Simulation summary

We ran PBE+D3(BJ) on a sheet of ZrS2 (two layers, turned 180°, S over S) and found that its binding energy per unit area between the two layers is 0.267 J/m^2. We ran DFT-LDA on LaThZn$_4$ (Pmmm, No. 47) (SL with (m, n) = (1, 1)) and found that its N(E) within ~0.4 eV of E$_F$ is 0.938 states/eV per atom.